Calculated properties

We ran r2SCAN+rVV10 on the band of the Sn-O stretch of OH bonded to Sn (the higher in wavenumber of 2 such; one mode per cell) at the reacting site before the step Sn-O-H* + HfCl4 → Sn-O-HfCl3* + HCl (earlier: SnCl4 binds at O-H and loses Cl as HCl, then H2O replaces the grafted group's Cl with OH, releasing HCl (three times)) on (101)-oriented alpha-cristobalite SiO₂ with 4.9 Q3 Si-OH surface sites per nm² (supercell cross-section 1.6 nm²) (remark: not checked against measurements) and found that its integrated IR absorption intensity per cell, polarised along the surface normal is 41 km/mol.